First-principles data

According to optB88-vdW//rev-vdW-DF2, the reaction CH2C* → CH2* + C* on Al/Cu-terminated η2-CuAl(001) (axes b < c < a) (remark: not checked against measurements) has a reaction energy with each species adsorbed separately of 0.19 eV.
At the r²SCAN level, an O atom (neighbours Ga at 1.82 Å (which has 4 O), In at 2.13 Å (6 O), In at 2.19 Å (6 O); 3.36 Å from the defect) at an O vacancy (charge +2; the missing O was bonded to 1 In and 2 Ga; nearest metals In at 2.3 Å, Ga at 2.3 Å, Ga at 2.4 Å, In at 2.9 Å and In at 3.4 Å) in amorphous In-Ga-Zn oxide (In:Ga:Zn = 3:2:1) (remark: not checked against measurements; a learned potential made the glass; includes a lasting rearrangement of the glass; without the cell's charged background, about 0.2 eV higher per unit of positive charge; with the core hole its sign may differ) shows an initial-state O 1s core-level binding energy shift relative to the O average in the defect-free film of -0.12 eV and an initial-state chemical shift of the O 1s XPS binding energy from the same atom's defect-free value of -0.86 eV.
According to binary-encounter-Bethe (BEB) theory on G0W0 levels//ωB97X-D3(BJ), gaseous Al(NMe2) (name: (dimethylamido)aluminium) (remark: not checked against measurements) has an electron collisional ionisation rate coefficient in a Maxwellian plasma with kT_e = 2 eV of 8.3e-16 m³/s, an electron collisional ionisation rate coefficient in a Maxwellian plasma with kT_e = 3 eV of 4.9e-15 m³/s, an electron collisional ionisation rate coefficient in a Maxwellian plasma with kT_e = 5 eV of 2.4e-14 m³/s and an electron collisional ionisation rate coefficient in a Maxwellian plasma with kT_e = 10 eV of 1e-13 m³/s.
At the r²SCAN level, a free-standing (10-10) nanofilm (thickness 3.11 nm) of rhenium [P6_3/mmc] (26 atomic layers, both surfaces Re-terminated and cleaved 0.80 Å above the next layer, T = 300 K, transport along [0001]) (remark: not checked against measurements) shows a G_ball/W of 43.4 G₀/nm, a specific ballistic conductance Gb/A of 1.08 ×10¹⁵ S/m², a per-area ballistic conductance ratio (G/A)/(G/A)_bulk of 0.716 and a CRTA conductivity divided by the bulk value at identical τ of 0.522.
At the harmonic transition-state theory on optB88-vdW//rev-vdW-DF2 level, the formation of 2 O* from surface-bound O2 on the (211) facet of Ir with 1.6 Cp rings per nm² already adsorbed (supercell area of 1.82 nm²) (remark: the same calculation in rev-vdW-DF2 missed its lab check on clean surfaces' barriers; any barrier to entering the layer is left out) shows a log10(reaction probability per collision from the gas) at 300 °C, site blocking by the layer ignored of 0.0.
At the r²SCAN ΔSCF on r²SCAN+rVV10 geometries level, a surface Pt atom (bonded to 9 Pt, and to In of the adsorbate; level with the adsorbate-free surface's top heavy atom; one of 3 alike) beside reacted InMe3 (split into CH3In (on Pt) and 2 × CH3 (on Pt)) on clean Pt(111) (adsorbed at an areal density of 0.94/nm²) (remark: its lab check passed, but had no case like this; other products may be lower) shows a Pt 4f7/2 binding energy (referenced to the Fermi level, calibrated to one measured line) of 71.03 eV, a Pt 4f7/2 core-level shift with respect to the substrate line of -0.04 eV, an initial-state term of ΔEB(Pt 4f7/2) relative to the substrate line of -0.32 eV and a final-state contribution to the Pt 4f7/2 core-level shift relative to the substrate peak of 0.28 eV.
According to harmonic transition-state theory on RPBE//rev-vdW-DF2, H elimination from adsorbed SiH3N(CH3)2 to adsorbed SiH2N(CH3)2 on Si-terminated CoSi2(111) carrying 4.0 Cp/nm² (supercell area of 1.49 nm²) (remark: the layer has a lower arrangement that the search missed; the saddle has no imaginary mode on a rigid slab; the layer rearranges into a higher form than its reference, and a lower one may exist; may be too fast, as any rise to the separated fragments isn't counted) has a log10(reaction probability per collision from the gas) at 300 °C, site blocking by the layer ignored of -25.7.
At the PBEsol on HSE06 geometries level, the hafnium-titanium pair (Hf_Al–Ti_Al) in aluminium nitride (charge +1, spin 1/2, about Cs symmetry, nucleus: Ti with 4 N at 1.94 to 2.08 Å, part of the defect and with the most spin) shows a net unpaired spin inside the atomic Voronoi polyhedron of 0.702 electrons.
At the HISS level, oxygen-vacancy–hydrogen complex near the interface of an amorphous ZrO2 film on amorphous Al2O3 (depth in a-Al2O3 = 5.2 Å, relative to interface 1) (remark: one site in one model; a nearby site is lower; a lower state of another sort isn't counted; a lower structure may be missing; the passivant doesn't stay bonded at the defect; not checked against measurements) shows a binding energy Eb referenced to an isolated H atom, positive for a bound state, with the defect charge unchanged at +2 of 2.07 eV.
According to r²SCAN+rVV10 on r²SCAN geometries, Co interstitial in a-Zr2Al2O7 (charge -1, Fermi level at the gap centre, ⟨lowest-energy site⟩ averaged over the simulation cells) (remark: not checked against measurements; a learned potential made the glass) has a solution energy relative to bulk Co of 3.77 eV and a solution energy with a gas-phase Co atom as reference of -1.13 eV.
At the r²SCAN level, an O vacancy near the interface of SiO2 on the polar faces of GaN (1.8 Å into the amorphous SiO2 from interface 2, the N face, (000-1), of GaN against SiO2, total charge +1, reaction: H in the O vacancy → the vacancy + H on a nearby anion) (remark: one path at one site in one model; only H's modes are counted; not checked against measurements) shows a vibrational zero-point term in the forward activation barrier for ¹H of -0.087 eV, a zero-point energy contribution to the forward reaction barrier for deuterium of -0.062 eV, a change in reverse barrier height due to zero-point energy, H case of -0.170 eV, a ΔZPE of the reverse barrier with deuterium of -0.120 eV, a ZPE correction to the reaction energy (H) of 0.083 eV and a zero-point vibrational energy (ZPVE) correction to the energy of reaction, deuterium case of 0.059 eV.
According to r²SCAN+rVV10, the band of the antisymmetric N-H stretch of hydrogen-bonded NH2 bonded to Si (one mode per cell) at the reacting site after the step N-H* + SiMe3(NMe2) → N-SiMe3* + HNMe2 on (10-10)-oriented β-Si3N4 with 4.5 NH2 and 4.5 NH surface species per nm² (1.3 nm² surface cell) (remark: such values missed their lab check in r2SCAN+rVV10; the product may have lower forms) has a harmonic normal-mode frequency of 3553 cm^-1 and a harmonic wavenumber with deuterium substituted for hydrogen of 2610 cm^-1.
According to HSE06, interstitial Fe in zinc-blende GaAs [F-43m] (net spin 4 μB at charge +2 and 3 μB at charge +1, in a metastable form at charge +1) (remark: from an extrapolated curve; such barriers missed their lab check, and real ones can be far lower) has an electron capture barrier Eb (classical, CCD, initial charge state q = +2) of 1.19 eV and a hole capture barrier Eb (classical, CCD, initial charge state q = +1) of 0.07 eV.
According to r²SCAN+rVV10//rev-vdW-DF2, cyclo[CH(SiI3)CHCHCHCH] adsorbed on Mo/Si-terminated tetragonal MoSi2(110) (remark: the same calculation in rev-vdW-DF2 missed its lab check; some starts fell apart, so it may be short-lived) has an adsorption energy E_ads (negative = bound) of -2.89 eV and an energy of formation from HI(g), SiH4(g), CH4(g) and H2(g) of 1.60 eV.
At the r²SCAN on r²SCAN+rVV10 geometries level, the reaction P-O + CH3OH → P-OCH3 + H-O of one molecule with one P-O bond in P-doped amorphous SiO2 (PSG) with eight Si atoms for every P atom (simulation cell Si32P4O74) (at a typical P–O–P linkage of 132°, breaking bond 1.58 Å, target P bonded to 4 O, leaving O to 2 P) (remark: the same calculation in r2SCAN+rVV10 missed its lab check on reaction energies; the glass is a bond-switching model) shows an energy of the product minus that of the free molecule plus the empty glass of 0.30 eV.
According to HSE06, a complex of one oxygen vacancy and 2 hydrogen atoms near the interface of Al2O3 on GaN(0001) (4.8 Å from the Ga-face GaN (0001) interface (interface 1) into the amorphous Al2O3) (remark: one site in one model; shallow levels aren't counted; the passivant doesn't stay bonded at the defect; a nearby site is lower; a lower state of another sort isn't counted) has a stable charge state at the VBM of GaN of 4 e and a most stable defect charge when the Fermi energy is at the bottom of the GaN conduction band of 0.00 e.
At the r²SCAN on HSE06 geometries level, N on O's site next to Ta on Zr's site in monoclinic ZrO2 [P21/c] (charge -1, spin 1/2, on the O site with 4 Zr at a mean 2.21 Å, about C1 symmetry, nucleus: Zr with 6 O at 2.07 to 2.32 Å and 1 N at 2.19 Å, 3.26 Å from the atom with the most spin) (remark: hardly checked against measurements for such a metal; the isotropic part lacks core polarization; in a test radical the isotropic part was over 25% off the all-electron value) shows a ⁹¹Zr anisotropic hyperfine coupling constant b (A∥ = a + 2b) of 2.29 MHz.
At the RPBE level, P diffusion within the Σ5 symmetric tilt grain boundary with (210) boundary plane and [001] tilt axis in fcc Rh (remark: the same calculation in r2SCAN missed its lab check) shows a migration energy of the substitutional phosphorus–rhodium vacancy complex along [001] of 0.94 eV, a migration energy of the substitutional phosphorus–rhodium vacancy complex along [1-20] of 1.35 eV, a migration activation energy Em of interstitial(cy) P parallel to [001] of 1.29 eV and a migration activation energy Em of interstitial(cy) P parallel to [1-20] of 1.55 eV.
At the HISS + transition-state theory with a kT/h prefactor level, a vacant O site near the interface of SiO2 on the (110) surface of Si0.75Ge0.25 strained to Si (0.1 Å into the Si0.75Ge0.25 from interface 1, total charge +1, reaction: Si-H-Si → Si-Si + H on a nearby anion) (remark: one path at one site in one model; not checked against measurements) shows a base-10 logarithm of the zero-point-corrected forward rate in s⁻¹ at 125 °C of -13.0 and a base-10 logarithm of the zero-point-corrected forward rate in s⁻¹ at 400 °C of -2.2.
According to PW6B95-D3(BJ)//ωB97X-D3(BJ), Sn(N(CH3)2)4 + CH3 → Sn(CH3NCH2)(N(CH3)2)3 + CH4 in the gas phase (remark: the same calculation in ωB97M-V missed its lab check on activation energies) has a doublet TS enthalpy relative to isolated reactants (T = 298 K) of 17.3 kJ/mol.
According to r²SCAN molecular dynamics, a recoiling P atom in GaP [F-43m] (bonded to 4 Ga, 144-atom cell at 0 K, kicked along [0.17 -1 0.01], 48° from pointing at a bonded neighbour, on a line that passes 1.6 Å from the Ga atom 4.2 Å ahead) (remark: not checked against measurements) has a stored energy E_stored of the relaxed displacement damage from a primary knock-on atom of 17.2 eV of 7.84 eV.
According to r²SCAN with semicore states, an O atom (bonded to 1 In and 3 Zn at 1.91 to 2.23 Å) in a-In-Zn-O (cation ratio In:Zn = 1:5) (sample 4, generated by quenching, no defect introduced) (remark: such values missed their lab check; a learned potential made the glass) has a C_Q(¹⁷O) of 2.57 MHz.
At the rev-vdW-DF2 level, the reaction Co(CH3C(CH2)CH3)(tmeda)Cl* → Co(tmeda)Cl* + CH3C(CH2)CH3* on Al/Co-terminated CoAl(110) (tmeda: tetramethylethylenediamine) (remark: this method missed its lab check; a bond is so stretched that an adsorbate may be little more than its pieces) shows an activation energy from the adsorbed reactant of 0.83 eV.
At the r²SCAN+rVV10 level, a surface Si atom (bonded to 4 O, and to N of the adsorbate; 1.4 Å below the adsorbate-free surface's top heavy atom) beside intact adsorbed Sn(NMe2)4 on dried amorphous SiO2, with strained, exposed Si and 1.4 free OH per nm² (coverage 0.69 per nm²) (remark: one small patch, and a learned potential made the glass; the surface is metastable, as it has a lower form) shows a Si-O bond length (min) of 1.67 Å, a length of the longest silicon–oxygen bond of 1.95 Å and a Si(surface)-N(adsorbate) bond distance of 1.84 Å.
According to optB88-vdW on rev-vdW-DF2 geometries, an ordered monolayer of the thiol C12H26S (R-SH → RS* + ½ H2, R = dodecyl) on clean Ti(0001) (molecules packed at 3.85 per nm², 2 to a cell) (remark: this kind of calculation missed its lab check; r2SCAN+rVV10's magnetism here may be an artefact; such changes were mostly too negative; noisy by about 0.05 eV; without spin, though the layer may be magnetic) has an overlayer-induced change in work function ΔW of -1.72 eV.
At the RPBE//r²SCAN+rVV10 level, the etch step *RuO3 + *F → RuO3F(g) (the Ru is an adatom, and takes F from the terrace) on Ru(10-10) with its terrace covered by 4.4 F per nm² (0.92 nm² supercell) (remark: not checked against measurements; its electronic state is in doubt; r2SCAN+rVV10's magnetism here may be an artefact) shows a reaction energy excluding product desorption of -0.26 eV.
At the PBEsol ΔSCF on r²SCAN+rVV10 geometries level, a C atom (in C4H12NSi; bonded to 2 H, N and C; C-N 1.50 Å, C-C 1.53 Å) of the adsorbed product of the step O-H* + SiH2(NEt2)2 → O-SiH2(NEt2)* + HNEt2 on hydroxylated monoclinic HfO2(-111), with 2.3 terminal OH, 2.3 bridging OH and 2.3 H2O per nm² (coverage 0.76 per nm²) (remark: not checked against measurements; the product may have lower forms) shows a C 1s core-electron binding-energy shift referenced to the C with 2 H, N and C neighbours in gas-phase bis(diethylamino)silane of -0.98 eV.
According to RPBE//r²SCAN+rVV10, the etch step *WF5 + *F → WF6(g) (the W is an adatom, and takes F from the terrace) on W(110) with its terrace covered by 0.9 F per nm² (1.13 nm² supercell) (remark: not checked against measurements) has a desorption energy (E_des) of the gas-phase product of 0.27 eV.
At the LAK on r²SCAN geometries level, the 48 In atoms in amorphous In-Zn oxide (In:Zn = 2:1) (defect-free, quenched sample 6) (remark: such values missed their lab check, which had only other elements; a learned potential made the glass) shows an average magnitude of the ¹¹⁵In quadrupole coupling constant C_Q over all In atoms of 183 MHz, an average magnitude of C_Q(¹¹⁵In) for the 18 In atoms bonded to 5 O of 169 MHz and an average magnitude of C_Q(¹¹⁵In) for the 28 In atoms bonded to 6 O of 193 MHz.
At the RPBE//rev-vdW-DF2 level, cyclo[C(CHCH)CCCHCH] adsorbed on Al-terminated NiAl(100) (remark: the same calculation in rev-vdW-DF2 missed its lab check) shows a formation energy with CH4(g) and H2(g) as reference states of 8.48 eV.
At the r²SCAN on HSE06 geometries level, the lanthanum-zirconium pair (La_Al–Zr_Al) in alpha-aluminum(III) oxide [R-3c] (charge -1, spin 1, about C1 symmetry, nucleus: O with 2 Al at 1.72 to 1.80 Å, 1 Zr at 2.13 Å and 1 La at 2.16 Å, 2.13 Å from the atom with the most spin) shows a ¹⁷O nuclear quadrupole coupling e²Qq/h of 3.12 MHz and a net unpaired spin inside the atomic Voronoi polyhedron of 0.077 electrons.
At the rev-vdW-DF2 level, O2 on Al/Ru-terminated RuAl(110) (remark: this method missed its lab check; some starts fell apart, so it may be short-lived) shows an adsorption energy E_ads (negative = bound) of -2.28 eV and a formation energy with H2O(g) and H2(g) as reference states of 2.57 eV.